DFT results

formula; symmetry; method; Ti 3d orbital occupancy per atom; centroid of the occupied Ti 3d PDOS (E_VBM = 0) [eV]; Ge 4s orbital occupancy per atom; centroid of the occupied Ge 4s PDOS (E_VBM = 0) [eV]; Ge 4p orbital occupancy per atom; Te 5s orbital occupancy per atom
TiGeTe6; C2/m; r²SCAN+rVV10; 2.9; -1.94; 1.7; -8.14; 2.4; 1.9